DFT-PBEsol predicts that tetragonal TaNbC2 in No. 123 (+1% (110) biaxial strain) has a perpendicular strain ε⊥ along the (110) normal of -0.370 %.

DFT-PBE predicts that tetragonal Ba2SnTiO6 in No. 123 (-1% (110) biaxial strain) has a perpendicular strain ε⊥ along the (110) normal of 0.589 %.

DFT-PBEsol gives RuCuAl4 in P4/mmm (-1.5% biaxial strain in the (110) plane) a perpendicular strain ε⊥ along the (110) normal of 1.573 %.

DFT-PBEsol predicts that InGa4As5 in I-4m2 (-2% biaxial strain in the (110) plane) has a perpendicular strain ε⊥ along the (110) normal of 1.877 %.

DFT-PBEsol gives tetragonal La2NiTi3O10 in No. 119 (-1.5% (110) biaxial strain) a perpendicular strain ε⊥ along the (110) normal of 1.081 %.

DFT-PBEsol gives tetragonal YTaCu2Si4 in No. 99 (+2.4% (110) biaxial strain) a perpendicular strain ε⊥ along the (110) normal of -1.255 %.

DFT-PBEsol predicts that tetragonal WMoO6 in No. 129 (+0.5% (110) biaxial strain) has a perpendicular strain ε⊥ along the (110) normal of -0.005 %.

DFT-PBE predicts that Ba2ScTaO6 in P4/mmm (+0.5% biaxial strain in the (110) plane) has a perpendicular strain ε⊥ along the (110) normal of -0.295 %.